Computed values

Compound & Method & Remark & Single-path rate of adatom descent at the step via atomic exchange at 25 °C [s⁻¹] & Single-path rate of adatom descent at the step via atomic exchange at 100 °C [s⁻¹] & Single-path rate of adatom descent at the step via atomic exchange at 250 °C [s⁻¹] & Single-path rate of adatom descent at the step via atomic exchange at 400 °C [s⁻¹] \\
\hline
one Fe adatom at the triangular-microfaceted B step of the Rh(111) surface & transition-state theory on PBEsol & the same calculation in r2SCAN+rVV10 missed its lab check on barriers; the prefactor is assumed, and may be tenfold off & 480000 & 1.1e+07 & 3.9e+08 & 2.8e+09 \\
a single Cu adatom at an A step (with a square microfacet) of Ti(0001) & transition-state theory on RPBE with PBEsol's prefactor & the same calculation in r2SCAN+rVV10 missed its lab check on barriers; the prefactor is assumed, and may be tenfold off & 39000 & 1.4e+06 & 8.4e+07 & 8e+08 \\
single platinum adatom at a close-packed step of Nb(110) & transition-state theory on r2SCAN+rVV10 with PBEsol's prefactor & this method missed its lab check on barriers; the program warned about an electronic state; the slab's magnetism may be an artefact; the prefactor is assumed, and may be tenfold off & 440 & 34000 & 4.9e+06 & 7.6e+07 \\
one Ni adatom at the triangular-microfaceted B step of the Ir(111) surface & transition-state theory on PBEsol with r2SCAN+rVV10's prefactor & the same calculation in r2SCAN+rVV10 missed its lab check on barriers; the prefactor is assumed, and may be tenfold off & 9.5e-05 & 0.19 & 1200 & 140000 \\
a single Ru adatom at a close-packed step of Ag(100) & transition-state theory on PBEsol with r2SCAN+rVV10's prefactor & the same calculation in r2SCAN+rVV10 missed its lab check on barriers; the adatom is metastable, as it's lower once it enters or rearranges the surface; the prefactor is assumed, and may be tenfold off & 4.4e+07 & 4.3e+08 & 5.8e+09 & 2.4e+10 \\
single niobium adatom at an A-type step, with its square microfacet, on Pd(111) & transition-state theory on PBEsol & the same calculation in r2SCAN+rVV10 missed its lab check on barriers; the adatom is metastable, as it's lower once it enters or rearranges the surface; the prefactor is assumed, and may be tenfold off & 1.5e+08 & 1.2e+09 & 1.2e+10 & 4.4e+10 \\
single iridium adatom at a close-packed step of Ni(100) & transition-state theory on r2SCAN+rVV10 with RPBE's prefactor & this method missed its lab check on barriers; the adatom is metastable, as it's lower once it enters or rearranges the surface; the prefactor is assumed, and may be tenfold off & 0.68 & 230 & 170000 & 6.7e+06 \\